Computed values

Compound	Symmetry	System	Method	Remark	High-frequency dielectric constant with the band gap corrected to the HSE06 value	Static dielectric constant with the band gap corrected to the HSE06 value
trigonal O6 Si1 Zn4	P3, #143	carriers: electrons	PBEsol, with the gap widened to HSE06's	-	3.1	8.5
CuHgZnAlS4	I-4	carriers: electrons	PBEsol, with the gap widened to HSE06's	-	6.1	10.1
Cu2Al2Te3Se	C2	-	PBEsol, with the gap widened to HSE06's	-	7.9	9.5
tetragonal As4 Ga2 Ge1 Zn1	I-42m, #121	carriers: electrons	PBEsol, with the gap widened to HSE06's	-	11.6	13.4
tetragonal Ag1 I2 Tl1	I4/mcm, #140	carriers: electrons	PBEsol, with the gap widened to HSE06's	-	6.2	23.5
InGeS	P-3m1	carriers: holes	PBEsol, with the gap widened to HSE06's	-	8.7	10.8
trigonal Ga3 In1 Se4	P3m1, #156	carriers: holes	PBEsol, with the gap widened to HSE06's	-	6.7	9.0
tetragonal Ag1 B1 S2	I-42d, #122	carriers: both	PBEsol, with the gap widened to HSE06's	-	6.9	9.1
A-type Nd2O3	-	carriers: electrons	PBEsol, with the gap widened to HSE06's	4f levels left out	4.2	25.1
orthorhombic Be3 Mg1 Te4	Pmn2_1, #31	carriers: holes	PBEsol, with the gap widened to HSE06's	-	6.3	8.1
trigonal S1 Se1 W1	P-3m1, #164	-	PBEsol, with the gap widened to HSE06's	-	11.5	11.6
WMoSe4	P-6m2	carriers: holes	PBEsol, with the gap widened to HSE06's	-	12.1	12.4
CuAlTeSe	P2221	carriers: electrons	PBEsol, with the gap widened to HSE06's	-	7.4	9.3